GaPtHf4 (space group I422) by PET-OMAD-S (machine-learned potential) => bulk modulus 130 GPa
UReB3 (space group P63/mmc), +0.8% uniaxial strain along [11-20] by rMS-RPBEl => density of states within about 0.2 eV of the Fermi energy 0.699 states/eV per atom, energy relative to the unstrained structure 1.205 meV per atom, uniaxial tensile stress (negative in compression) 4.166 GPa
GaAlIn2Sc8 (space group Imm2), (100) biaxial strain, ε_∥ = +4.5%, ε_⊥ = 0 by PET-OMat-S (machine-learned potential) => energy relative to the unstrained structure 38.14 meV per atom, ⟨σ_∥⟩ (tension positive) 5.492 GPa
Mg5Cd2S7 (space group R3m) by PET-OMat-S (machine-learned potential) => formation enthalpy -1.2 eV/atom